Calculated properties

crystal  space group  system  method  result  experimental value
B2 TiZn  -  orthorhombic Pmma input geometry  MACE-MPA-0 (machine-learned potential)  VRH shear modulus G 53.89 GPa; E_Hill 138.6 GPa; single-crystal elastic constant C11 132.0 GPa; single-crystal elastic constant C12 95.62 GPa; single-crystal elastic constant C44 107.0 GPa; relative energy E_rel vs. the CsCl-type polymorph 0.00 meV atom⁻¹  -
Cd6 S4 Se1 Te1  No. 156  -  PET-MAD-S 1.6 (machine-learned potential)  VRH shear modulus G 15.37 GPa; E_Hill 42.06 GPa; single-crystal elastic constant C11 75.12 GPa; single-crystal elastic constant C12 45.74 GPa; single-crystal elastic constant C13 38.39 GPa; single-crystal elastic constant C33 84.69 GPa  -
B3 zinc monoxide  -  -  MACE-MPA-0+D3(BJ) (machine-learned potential)  VRH shear modulus G 39.72 GPa; E_Hill 108.7 GPa; single-crystal elastic constant C11 163.4 GPa; single-crystal elastic constant C12 125.5 GPa; single-crystal elastic constant C44 64.92 GPa  ZnO (hexagonal, P63mc): shear modulus = 45 GPa (293 K, polycrystal average from single-crystal data), Young's modulus = 122 GPa (293 K, polycrystal average from single-crystal data)
δ-TaN  Fm-3m  -  PET-OMAD-S (machine-learned potential)  VRH shear modulus G 152.6 GPa; E_Hill 402.9 GPa; single-crystal elastic constant C11 729.1 GPa; single-crystal elastic constant C12 195.8 GPa; single-crystal elastic constant C44 103.1 GPa; Voigt-Reuss-Hill Poisson ratio ν_VRH 0.320  TaN (hexagonal): Young's modulus = 590 GPa
Ni2 O5 Sr2  No. 123  -  SevenNet-l3i5 (machine-learned potential)  VRH shear modulus G 45.49 GPa; E_Hill 117.4 GPa; single-crystal elastic constant C11 188.0 GPa; single-crystal elastic constant C12 50.42 GPa; single-crystal elastic constant C13 54.86 GPa; single-crystal elastic constant C33 147.6 GPa  -
zinc blende SiGe  -  -  DFT (PBE)  VRH shear modulus G 56.19 GPa; E_Hill 134.3 GPa; single-crystal elastic constant C11 130.5 GPa; single-crystal elastic constant C12 45.06 GPa; single-crystal elastic constant C44 67.50 GPa  -
Ni2 Pd1 Pt1  No. 65  -  MACE-MPA-0 (machine-learned potential)  VRH shear modulus G 80.38 GPa; E_Hill 212.9 GPa; Voigt-Reuss-Hill Poisson ratio ν_VRH 0.324; longitudinal acoustic velocity (polycrystalline average) 4.861 km s⁻¹; transverse elastic wave velocity in the polycrystal 2.478 km s⁻¹; elastic Debye temperature θD 349.1 K  -
silver tetrachlorogallate (AgGaCl₄)  No. 12  -  MACE-MPA-0+D3(BJ) (machine-learned potential)  VRH shear modulus G 8.14 GPa; E_Hill 21.29 GPa; Voigt-Reuss-Hill Poisson ratio ν_VRH 0.308  -
Sc5In2N7  C2/m  -  MACE-MPA-0 (machine-learned potential)  VRH shear modulus G 125.9 GPa; E_Hill 306.1 GPa; Voigt-Reuss-Hill Poisson ratio ν_VRH 0.216; longitudinal acoustic velocity (polycrystalline average) 7.911 km s⁻¹; transverse elastic wave velocity in the polycrystal 4.763 km s⁻¹; elastic Debye temperature θD 688.6 K  -
Bi1 P1 Se1 Te2  No. 160  -  PET-OMat-S+D3(BJ) (machine-learned potential)  VRH shear modulus G 22.75 GPa; E_Hill 58.42 GPa; single-crystal elastic constant C11 82.47 GPa; single-crystal elastic constant C12 26.28 GPa; single-crystal elastic constant C13 31.61 GPa; single-crystal elastic constant C33 63.51 GPa  -
Mg1 O5 Zn4  No. 119  -  SevenNet-0 (machine-learned potential)  VRH shear modulus G 38.52 GPa; E_Hill 104.9 GPa; single-crystal elastic constant C11 197.3 GPa; single-crystal elastic constant C12 67.42 GPa; single-crystal elastic constant C13 114.2 GPa; single-crystal elastic constant C33 147.5 GPa  -
Ge1 O4 Si1  No. 65  -  DFT (PBE)  VRH shear modulus G 157.2 GPa; E_Hill 386.1 GPa; Voigt-Reuss-Hill Poisson ratio ν_VRH 0.228; longitudinal acoustic velocity (polycrystalline average) 9.319 km s⁻¹; transverse elastic wave velocity in the polycrystal 5.529 km s⁻¹  -
Mg3 Se1 Te2  No. 44  -  PET-MAD-S 1.6 (machine-learned potential)  VRH shear modulus G 14.85 GPa; E_Hill 39.56 GPa  -
Be2 Mg1 N2  No. 164  -  PBEsol+D3  VRH shear modulus G 190.9 GPa; E_Hill 435.2 GPa; single-crystal elastic constant C11 454.5 GPa; single-crystal elastic constant C12 65.55 GPa; single-crystal elastic constant C13 79.01 GPa  -
cubic strontium chromite  -  -  r2SCAN+rVV10  VRH shear modulus G 111.9 GPa; E_Hill 282.7 GPa; max. atomic spin moment ms 1.941 μB; Voigt-Reuss-Hill Poisson ratio ν_VRH 0.263; longitudinal acoustic velocity (polycrystalline average) 7.865 km s⁻¹; transverse elastic wave velocity in the polycrystal 4.462 km s⁻¹  SrCrO3 (tetragonal perovskite, P4/mmm): ordered moment = 0.8 μB (for Cr, minority tetragonal phase)
YGa3N4  Pm-3m  on the lattice of YSc3N4  DFT (r2SCAN)  VRH shear modulus G 81.27 GPa; E_Hill 197.8 GPa; single-crystal elastic constant C11 165.8 GPa; single-crystal elastic constant C12 91.78 GPa; single-crystal elastic constant C44 136.5 GPa  -
InGaAs2  P-4m2  on the lattice of InGaP2  DFT (PBEsol)  VRH shear modulus G 31.76 GPa; E_Hill 86.29 GPa; single-crystal elastic constant C11 153.8 GPa; single-crystal elastic constant C12 61.88 GPa; single-crystal elastic constant C13 88.02 GPa  -
Cu2CdSnO4  P-3m1  -  SevenNet-l3i5 (machine-learned potential)  VRH shear modulus G 22.01 GPa; E_Hill 61.24 GPa; single-crystal elastic constant C11 120.6 GPa; single-crystal elastic constant C12 62.73 GPa; single-crystal elastic constant C13 72.67 GPa; single-crystal elastic constant C33 226.7 GPa  -
Mo1 N2 Ta1  No. 187  -  MACE-MPA-0 (machine-learned potential)  VRH shear modulus G 147.1 GPa; E_Hill 390.9 GPa; single-crystal elastic constant C11 579.8 GPa; single-crystal elastic constant C12 265.6 GPa; single-crystal elastic constant C13 247.8 GPa; single-crystal elastic constant C33 757.4 GPa  -
1T-SnSe2  P-3m1  -  DFT (LDA)  VRH shear modulus G 20.16 GPa; E_Hill 52.48 GPa; single-crystal elastic constant C11 110.1 GPa; single-crystal elastic constant C12 33.89 GPa; single-crystal elastic constant C13 30.06 GPa; single-crystal elastic constant C33 40.55 GPa  -
N2 Sc1 Y1  No. 123  -  MACE-MPA-0 (machine-learned potential)  VRH shear modulus G 142.6 GPa; E_Hill 339.8 GPa; single-crystal elastic constant C11 374.9 GPa; single-crystal elastic constant C12 79.07 GPa; single-crystal elastic constant C13 94.12 GPa; single-crystal elastic constant C33 368.5 GPa  -
Sb1 Te1 Th1  No. 129  -  PET-OMat-S (machine-learned potential)  VRH shear modulus G 34.13 GPa; E_Hill 88.03 GPa; single-crystal elastic constant C11 109.9 GPa; single-crystal elastic constant C12 65.86 GPa; single-crystal elastic constant C13 39.87 GPa; single-crystal elastic constant C33 118.2 GPa  -
HfSi4C5  I-4  -  GFN1-xTB (tight binding)  VRH shear modulus G 87.86 GPa; E_Hill 226.4 GPa; single-crystal elastic constant C11 270.4 GPa; single-crystal elastic constant C12 126.0 GPa; single-crystal elastic constant C13 137.8 GPa  -
NbGe2  Fddd  -  MACE-MPA-0 (machine-learned potential)  VRH shear modulus G 111.1 GPa; E_Hill 276.6 GPa; Voigt-Reuss-Hill Poisson ratio ν_VRH 0.245; longitudinal acoustic velocity (polycrystalline average) 6.394 km s⁻¹; transverse elastic wave velocity in the polycrystal 3.717 km s⁻¹; elastic Debye temperature θD 483.4 K  -